| Crystal | System | Theory | Remark | Result |
|---|---|---|---|---|
| amorphous SiO2 with 1.4 free OH per nm² | etch step (*O)3Si(OH) + HF(g) + H2O(g) → (*O)2SiF(OH) + *OH + H2O(g) (HF breaking the Si-O back bond, with H2O as the proton's relay), at the Si that starts bonded to O at 1.62, O at 1.63, O at 1.65 and O at 1.66 Å, whose 1.66 Å bond breaks, 1.45 nm² cell | RPBE//r²SCAN+rVV10 | not checked against measurements; one patch of a glass that a learned potential made; one site of one small amorphous model; the surface is metastable, as it has a lower form | co-adsorption energy of both molecules before reaction (negative if bound) -0.62 eV |
| dimerized Ge(100)-(2×1) with one terminal Ge-H bond per dimer atom | etch step (*Ge)2(*GeH)GeH + HF(g) + H2O(g) → (*Ge)2GeHF + *GeH2 + H2O(g) (HF breaking the Ge-Ge dimer bond, with H2O as the proton's relay), 1.28 nm² cell | RPBE//r²SCAN+rVV10 | not checked against measurements | co-adsorption energy of both molecules before reaction (negative if bound) -0.01 eV |
| Si(111):OH (one OH bound to each first-layer Si) | etch step (*Si)3Si(OH) + HF(g) + HF(g) → (*Si)2SiF(OH) + *SiH + HF(g) (HF breaking the Si-Si back bond, with a second HF as the proton's relay), 1.15 nm² cell | HSE06-D3(BJ)//r²SCAN+rVV10 with a CCSD(T) cluster correction | not checked against measurements | co-adsorption energy of both molecules before reaction (negative if bound) -1.41 eV; reaction energy (from the separated reactants to the separated products) -0.51 eV; reaction energy (from the separated reactants to the adsorbed products, before desorption) -0.92 eV |
| amorphous Si3N4 with 4.3 NH2 and 4.3 NH per nm² | etch step (*N)3SiF + HF(g) + H2O(g) → (*N)2SiF2 + *NH + H2O(g) (HF breaking the Si-N back bond, with H2O as the proton's relay), at the Si that starts bonded to F at 1.61, N at 1.74, N at 1.74 and N at 1.75 Å, whose 1.74 Å bond breaks, 1.16 nm² cell | HSE06-D3(BJ)//r²SCAN+rVV10 with a ωB97M-V cluster correction | not checked against measurements; one patch of a glass that a learned potential made; one site of one small amorphous model; the surface is metastable, as it has a lower form | co-adsorption energy of both molecules before reaction (negative if bound) -1.45 eV |
| fluorinated anatase TiO2(101), with 5.2 terminal F and 5.2 bridging F per nm² | etch step *TiF + *O + HF(g) + H2O(g) → *TiF-F + *O-H + H2O(g), where F is shared with Ti (HF splitting its H-F bond over TiF and O, with H2O as the proton's relay), at a site with one Ti that starts bonded to O at 1.86, O at 1.93, O at 1.93, O at 1.96, O at 2.00 and F at 1.98 Å, 1.16 nm² cell | rev-vdW-DF2//r²SCAN+rVV10 | not checked against measurements | co-adsorption energy of both molecules before reaction (negative if bound) -0.64 eV; reaction energy (from the separated reactants to the separated products) 0.60 eV |
| amorphous Si2N2O surface with 1.7 NH2/nm², 3.4 OH/nm² and 3.4 NH/nm² | etch step (*N)(*O)2Si(NH2) + HF(g) + NH3(g) → (*N)(*O)SiF(NH2) + *OH + NH3(g) (HF breaking the Si-O back bond, with NH3 as the proton's relay), at the Si that starts bonded to O at 1.63, O at 1.64, N at 1.71 and N at 1.72 Å, whose 1.63 Å bond breaks, 1.18 nm² cell | RPBE//r²SCAN+rVV10 | not checked against measurements; a proton is already shared or passed in the adsorbed state; one patch of a glass that a learned potential made; one site of one small amorphous model; other bonds change too; the surface is metastable, as it has a lower form | co-adsorption energy of both molecules before reaction (negative if bound) -0.77 eV |
| GaN(10-10) surface with one NH2 on every surface Ga atom and one H on every surface N atom | etch step *Ga + *NH2 + HF(g) + H2O(g) → *Ga-F + H2O(g) + NH3(g) (HF turning NH2 into NH3, with H2O as the proton's relay), 0.99 nm² cell | RPBE//r²SCAN+rVV10 | not checked against measurements | co-adsorption energy of both molecules before reaction (negative if bound) -0.76 eV; reaction energy (from the separated reactants to the separated products) -0.94 eV; reaction energy (from the separated reactants to the separated products, at the best site found) -1.08 eV; reaction energy (from the separated reactants to the adsorbed products, before desorption) -0.23 eV |
| fluorinated C-type Y2O3(111), 9.3 F per nm² | etch step *YF2 + *O + HF(g) + HF(g) → *YF2-F + *O-H + HF(g) (HF splitting its H-F bond over YF2 and O, with a second HF as the proton's relay), at a site with one Y that starts bonded to O at 2.20, O at 2.22, O at 2.28, O at 2.33, F at 2.29 and F at 2.38 Å, 1.94 nm² cell | RPBE//r²SCAN+rVV10 | not checked against measurements; the surface has many forms, and lower ones may exist | co-adsorption energy of both molecules before reaction (negative if bound) -0.38 eV; reaction energy (from the separated reactants to the separated products) -1.00 eV; reaction energy (from the separated reactants to the adsorbed products, before desorption) -1.56 eV; desorption energy of the gaseous product 0.55 eV |